Task: estimate the rev-vdW-DF2 result for an ordered monolayer of the thiol C12H26S (R-SH → RS* + ½ H2, R = dodecyl) on clean Ir(111) (4.49 molecules per nm², 2 per cell) (remark: this kind of calculation missed its lab check; such tilts were far too large).
Answer: mean tilt of the tails from the surface normal 38 degrees

Task: estimate the rev-vdW-DF2 result for an ordered monolayer of the thiol C6H6S (R-SH → RS* + ½ H2, R = phenyl) on bare TiN(100) (3.2 molecules per nm², 2 per cell) (remark: this kind of calculation missed its lab check; such tilts were far too large).
Answer: mean tilt of the tails from the surface normal 62 degrees

Task: estimate the rev-vdW-DF2 result for an ordered monolayer of the thiol C6H6S (R-SH → RS* + ½ H2, R = phenyl) on bare Mo(110) (4.09 molecules per nm², 2 per cell) (remark: this kind of calculation missed its lab check; such tilts were far too large).
Answer: mean tilt of the tails from the surface normal 9 degrees

Q: What does rev-vdW-DF2 give for an ordered monolayer of the sulfonic acid C6H6O3S (R-SO3H → RSO3* + ½ H2, R = phenyl) on clean W(110) (4.72 molecules per nm², 2 per cell) (remark: this kind of calculation missed its lab check; such tilts were far too large)?
A: The mean tilt of the tails from the surface normal is 1 degrees.

Q: What does rev-vdW-DF2 give for an ordered monolayer of the phosphonic acid C6H7O3P (R-PO(OH)2 → RPO3H* + H*, R = phenyl, H* on a surface anion) on pristine Cu2O(111) (4.84 molecules per nm², 3 per cell) (remark: this kind of calculation missed its lab check; such tilts were far too large; a non-stoichiometric surface may be more stable; not every molecule is bonded to the surface; protons moved, so the layer isn't quite the equation's product; includes a rearrangement of the surface)?
A: The mean tilt of the tails from the surface normal is 14.7 degrees.

Task: estimate the rev-vdW-DF2 result for an ordered monolayer of the thiol C6H6S (R-SH → RS* + H*, R = phenyl, H* on a surface anion) on clean monoclinic HfO2(-111) (4.58 molecules per nm², 2 per cell) (remark: this kind of calculation missed its lab check; such tilts were far too large; protons moved, so the layer isn't quite the equation's product).
Answer: mean tilt of the tails from the surface normal 44 degrees

Q: What does rev-vdW-DF2 give for an ordered monolayer of the silanetriol C7H10O3Si (O-H* + R-Si(OH)3 → O-Si(OH)2R* + H2O, R = benzyl) on OH-terminated α-cristobalite SiO2(101) (single silanols, 4.9 nm⁻²) (4.9 molecules per nm², 2 per cell) (remark: this kind of calculation missed its lab check; such tilts were far too large; the silanes aren't cross-linked)?
A: The mean tilt of the tails from the surface normal is 25 degrees.

Q: What does rev-vdW-DF2 give for an ordered monolayer of the carboxylic acid C11H5F17O2 (R-COOH → RCOO* + H*, R = 1H,1H,2H,2H-perfluorodecyl, H* on a surface anion) on clean α-Al2O3(0001) surface (2.04 molecules per nm², 2 per cell) (remark: this kind of calculation missed its lab check; such tilts were far too large; a surface atom has sunk, which raises the work function, and another form may be as low)?
A: The mean tilt of the tails from the surface normal is 60.5 degrees.

Q: What does rev-vdW-DF2 give for an ordered monolayer of the thiol C4H10S (R-SH → RS* + H*, R = butyl, H* on a surface anion) on bare wurtzite ZnO(10-10) (3.98 molecules per nm², 2 per cell) (remark: this kind of calculation missed its lab check; such tilts were far too large)?
A: The mean tilt of the tails from the surface normal is 43.5 degrees.

Q: What does rev-vdW-DF2 give for an ordered monolayer of the carboxylic acid C7H6O2 (R-COOH → RCOO* + ½ H2, R = phenyl) on clean Cu(111) (5.21 molecules per nm², 2 per cell) (remark: this kind of calculation missed its lab check; such tilts were far too large)?
A: The mean tilt of the tails from the surface normal is 6 degrees.

Task: estimate the rev-vdW-DF2 result for an ordered monolayer of the thiol C10H5F17S (R-SH → RS* + H*, R = 1H,1H,2H,2H-perfluorodecyl, H* on a surface anion) on clean monoclinic ZrO2(-111) (3.38 molecules per nm², 3 per cell) (remark: this kind of calculation missed its lab check; such tilts were far too large; protons moved, so the layer isn't quite the equation's product).
Answer: mean tilt of the tails from the surface normal 34 degrees

Task: estimate the rev-vdW-DF2 result for an ordered monolayer of the alkene C13H27N (Si-H* + R-CH=CH2 → Si-CH2CH2R*, R = 11-aminoundecyl) on (2×1) phase of H on Si(100) with all dimers doubly occupied (one H per dimer atom) (3.38 molecules per nm², 2 per cell) (remark: this kind of calculation missed its lab check; such tilts were far too large).
Answer: mean tilt of the tails from the surface normal 56 degrees

Task: estimate the rev-vdW-DF2 result for an ordered monolayer of the carboxylic acid C19H38O2 (R-COOH → RCOO* + ½ H2, R = octadecyl) on bare Au(111) (5.49 molecules per nm², 2 per cell) (remark: this kind of calculation missed its lab check; such tilts were far too large; without the herringbone reconstruction).
Answer: mean tilt of the tails from the surface normal 28 degrees

Q: What does rev-vdW-DF2 give for an ordered monolayer of the carboxylic acid C12H24O2 (R-COOH → RCOO* + H*, R = undecyl, H* on a surface anion) on clean monoclinic WO3(001) (3.69 molecules per nm², 2 per cell) (remark: this kind of calculation missed its lab check; such tilts were far too large; protons moved, so the layer isn't quite the equation's product)?
A: The mean tilt of the tails from the surface normal is 49 degrees.

Q: What does rev-vdW-DF2 give for an ordered monolayer of the phosphonic acid C10H6F17O3P (R-PO(OH)2 → RPO3H* + H*, R = 1H,1H,2H,2H-perfluorodecyl, H* on a surface anion) on pristine anatase TiO2(101) (2.07 molecules per nm², 2 per cell) (remark: this kind of calculation missed its lab check; such tilts were far too large)?
A: The mean tilt of the tails from the surface normal is 59.5 degrees.

Task: estimate the rev-vdW-DF2 result for an ordered monolayer of the phosphonic acid C10H6F17O3P (R-PO(OH)2 → RPO3H* + ½ H2, R = 1H,1H,2H,2H-perfluorodecyl) on clean Ta(110) (3.72 molecules per nm², 2 per cell) (remark: this kind of calculation missed its lab check; such tilts were far too large).
Answer: mean tilt of the tails from the surface normal 21.5 degrees

Q: What does rev-vdW-DF2 give for an ordered monolayer of the thiol C11H25NS (R-SH → RS* + ½ H2, R = 11-aminoundecyl) on clean Ru(0001) (4.54 molecules per nm², 2 per cell) (remark: this kind of calculation missed its lab check; such tilts were far too large)?
A: The mean tilt of the tails from the surface normal is 38.5 degrees.

Q: What does rev-vdW-DF2 give for an ordered monolayer of the thiol C12H26S (R-SH → RS* + ½ H2, R = dodecyl) on clean Ag(111) (3.97 molecules per nm², 2 per cell) (remark: this kind of calculation missed its lab check; without the metal adatoms that real thiolates bind; such tilts were far too large)?
A: The mean tilt of the tails from the surface normal is 48 degrees.